r²SCAN gives a Ga atom (bonded to 4 O; 3.63 Å from the defect) at interstitial H (charge -1; as a hydroxyl; nearest metals Zn at 2.5 Å, In at 2.5 Å, In at 2.7 Å, Zn at 2.7 Å and Zn at 2.8 Å) in amorphous InGaZnO4 quenched at 270 K/ps (remark: not checked against measurements; a learned potential made the glass; the structure isn't a minimum in HSE06; it may ionize in a larger cell; metals trap two of the electrons, and in HSE06 such forms are almost never as stable as charge +1; includes a lasting rearrangement of the glass; without the cell's charged background, about 0.2 eV higher per unit of positive charge; with the core hole its sign may differ) an initial-state Ga 1s binding-energy shift (relative to its element's mean in the defect-free film) of -0.02 eV and an initial-state Ga 1s binding-energy shift (relative to the same atom without the defect) of 0.20 eV. r²SCAN gives a Ga atom (bonded to 5 O; 3.92 Å from the defect) at an O vacancy holding one H (charge +1; as H on metal; the missing O was bonded to 3 Ga; nearest metals Ga at 1.9 Å, Ga at 2.2 Å, Ga at 2.3 Å, Ga at 3.3 Å and Ga at 3.7 Å) in Ga2O3 in the amorphous phase (remark: not checked against measurements; a learned potential made the glass; without the cell's charged background, about 0.2 eV higher per unit of positive charge; with the core hole its sign may differ) an initial-state Ga 1s binding-energy shift (relative to its element's mean in the defect-free film) of -0.06 eV and an initial-state Ga 1s binding-energy shift (relative to the same atom without the defect) of -0.16 eV.